Simulation summary

r2SCAN meta-GGA run on La₂RhIrGa₄ in Amm2, orthorhombic finished: main component V_zz of the EFG tensor at Ir = 25.6 ×10²¹ V/m², EFG asymmetry parameter η at the Ir site = 0.44, unsigned quadrupole coupling constant (QCC) of Ir = 506 MHz, highest Ir NQR frequency = 261 MHz
HSE06 + SOC run on In0.125Al0.6875Ga0.1875N/In0.25Al0.75N on GaN(0001) finished: conduction band offset ΔE_c (positive if lower in In₀.₁₂₅Al₀.₆₈₇₅Ga₀.₁₈₇₅N) = -0.354 eV, calculated E_g(In₀.₁₂₅Al₀.₆₈₇₅Ga₀.₁₈₇₅N) = 3.979 eV
r2SCAN + SOC run on BiInS₂ in C2/m, monoclinic (remark: The undoped crystal's own electrons and holes change the coefficient by 10 μV/K or more up to 10²⁰ per cm³ at 300 K, up to 10²⁰ at 600 K and up to 10²⁰ at 900 K, and the second set's often at heavier doping and lower temperature too. Those values hang on the overlap, and on giving electrons and holes the same relaxation time. r2SCAN can close a real gap. HSE06 gives these bands no gap) finished: thermopower of the undoped material at room temperature assuming DOS-proportional scattering = -5 μV K⁻¹
r2SCAN+rVV10 run on CuAlCr₄Te₈ in F4̄3m, cubic, neutral vacancy on the Cr sublattice (VCr), Cr-rich chemical potentials finished: unrelaxed formation energy E_f = 2.47 eV
r2SCAN with HSE06 band edges run on RbBaScSi3O9 in P21/c, La on Ba's site, in the growth that favours it most (remark: further charges may be stable) finished: formation energy (E_F = E_g/2) = -0.44 eV
r2SCAN with HSE06 band edges run on tricalcium tellurate in P2₁/c, monoclinic, substitutional C impurity at the O site (CO), site 4e, (x, y, z) = (0.26, 0.73, 0.43), μ limit with the lowest defect E_form finished: defect formation energy of the +4 charge state for E_F at the valence band edge = -4.40 eV, defect formation energy of the +3 charge state for E_F at the valence band edge = -1.84 eV
r2SCAN with HSE06's shift run on glassy Sb₃₆Te₆₄ (remark: a learned potential made the glass; this method failed a lab check: Tauc gap, between like materials) finished: calculated optical band gap (Tauc) = 0.734 eV
r2SCAN meta-GGA run on Ca2MnPt2 in Immm finished: main component V_zz of the EFG tensor at Pt = -32.3 ×10²¹ V/m², EFG asymmetry parameter η at the Pt site = 0.41
r2SCAN+rVV10 run on CsAu₃Se₂ in P3̄m1, trigonal finished: unsigned quadrupole coupling constant (QCC) of Au = 546 MHz, highest Au NQR frequency = 274 MHz
r2SCAN with HSE06 band edges run on Na₂Ta₄O₁₁ in R3̄c, rhombohedral, substitutional Ni impurity at the Ta site (NiTa), site multiplicity 18, Wyckoff letter e, coordinates 0.36 0 0.25 (remark: further charges may be stable) finished: 0–0 transition energy for hole capture starting from charge state -3 = 2.52 eV, relaxation energy for hole capture in charge state -3 = 0.89 eV, mean phonon energy ħω for hole capture at q = -3 = 73 meV, lower bound to the Huang-Rhys S factor for hole capture at a centre in charge state -3 = 12.1, ΔE_b (classical, nonradiative hole capture, q = -3) = 0.75 eV, luminescence band maximum for radiative capture of a hole by the defect with charge -3 = 1.63 eV
r2SCAN meta-GGA run on Ti₂CrAl in P4/mmm, tetragonal finished: mean spins by Hirshfeld partitioning (Cr) = 1.05 μB
r2SCAN meta-GGA run on LaGd₂Mg₃Pd₂Au in Amm2, orthorhombic finished: main component V_zz of the EFG tensor at Au = 7.17 ×10²¹ V/m², EFG asymmetry parameter η at the Au site = 0.19, unsigned quadrupole coupling constant (QCC) of Au = 94.9 MHz, highest Au NQR frequency = 47.7 MHz
G0W0@r2SCAN run on RuSe2 in Pa-3, on the r2SCAN structure finished: calculated bandgap energy = 0.75 eV; vs lab value: optical gap 1.0 eV (300 K, direct)
HSE06 hybrid DFT run on chalcopyrite zinc germanium diarsenide in I4̄2d, tetragonal, H interstitial defect (Hᵢ) finished: trap level E_t − E_v (+1/−1) = 0.81 eV, trap depth E_c − E_t (+1/−1) = 0.22 eV
r2SCAN+rVV10 with HSE06 band edges run on orthorhombic P (010) on a skutterudite IrSb₃ (110) substrate finished: valence band offset ΔE_v (positive if lower in IrSb₃) = -0.17 eV, conduction band offset ΔE_c (positive if lower in IrSb₃) = -0.47 eV
r2SCAN with HSE06 band edges run on potassium monouranate in I4/mmm, tetragonal, substitutional Cl impurity at the O site (ClO), site 4e, (x, y, z) = (0, 0, 0.15), μ limit with the lowest defect E_form (remark: further charges may be stable) finished: formation energy (E_F = E_g/2) = 0.98 eV